Calculated properties

formula & case & functional & remark & quadrupole coupling constant C_Q of ¹¹⁵In [MHz] \\
\hline
amorphous In-Zn-O with In:Zn = 5:1 & In atom (bonded to 6 O at 2.10 to 2.30 Å), defect-free, quenched sample 1 & LAK on r2SCAN geometries & such values missed their lab check, which had only other elements; a learned potential made the glass & -174 \\